Simulation summary

DFT (PBE) gives a W2Co2BP(010) slab (Pmn21) (d_slab = 5.8 Å) a vacuum work function of 4.84 eV.
DFT (PBEsol) gives a Br_{S} center in a sheet of GeS (1-in-16 replacement) a vacuum work function of 4.14 eV.
DFT (PBEsol) gives the (110) surface of Co2Pd (I4/mmm) (7.4 Å film) a vacuum work function of 4.92 eV.
DFT (PBEsol) predicts that an alpha-MoGe2(100) slab (d_slab = 9.5 Å) has a vacuum work function of 4.83 eV.